DFT results

crystal & symmetry & system & theory & remark & solute-vacancy binding energy (positive if they attract) [eV] \\
\hline
IrSi (iridium monosilicide) & Pnma & Os diffusion via vacancies, substitutional on the Ir site, paired with an Ir vacancy, b < a < c setting & RPBE on r2SCAN geometries & not checked against measurements & 0.07 \\
VN (vanadium(III) nitride) & P$\bar{6}$m2 & Rh diffusion via vacancies, replacing vanadium, with a vanadium-site vacancy as its partner & PBEsol on r2SCAN geometries & not checked against measurements & 0.73 \\
TiSi & Pnma & Fe migration by the vacancy mechanism, on Ti's site, paired with a vacancy of Ti, axes b < c < a & r2SCAN meta-GGA & not checked against measurements & 0.28 \\
Ti$_{2}$AlC & P6$_{3}$/mmc & Mg diffusion via vacancies, replacing aluminum, with an aluminum-site vacancy as its partner & PBEsol on r2SCAN geometries & not checked against measurements & 0.02 \\
TaN (tantalum(III) nitride) & P$\bar{6}$2m & Ru diffusion via vacancies, replacing tantalum, with a tantalum-site vacancy as its partner & optB86b-vdW on r2SCAN geometries & not checked against measurements; may not be converged with the cell's size & -0.02 \\
RhAl & Pm-3m & Zn migration by the vacancy mechanism, on Rh's site, paired with a vacancy of Rh & RPBE on r2SCAN geometries & not checked against measurements & 0.13 \\
IrAl & Pm$\bar{3}$m & Na diffusion via vacancies, replacing iridium, with an iridium-site vacancy as its partner & PBEsol on r2SCAN geometries & not checked against measurements & -0.01 \\
RuAl (ruthenium monoaluminide) & Pm$\bar{3}$m & K diffusion via vacancies, replacing aluminum, with an aluminum-site vacancy as its partner & PBEsol on r2SCAN geometries & not checked against measurements; a structure wasn't relaxed in its final electronic state; the vacancy wasn't relaxed in its final electronic state; in the lowest pair an atom of Ru has filled the Al vacancy and left its own site empty & 1.48 \\